Simulation summary

* rhombohedral SrAg2PbCl6 [R-3], uniaxial [1-100] strain of +1.5%, laterally clamped: HSE06 average nearest-neighbor distance 2.717 Å, minimum first-shell distance around Cl 2.664 Å, longest Cl bond length in the first coordination shell 3.079 Å
* orthorhombic HfZr2TiN2 [Amm2]: r²SCAN unit-cell parameter a 3.223 Å, unit-cell parameter b 7.674 Å, unit-cell edge length c 7.270 Å, crystallographic density Dx 8.069 g/cm3, average nearest-neighbor distance 2.181 Å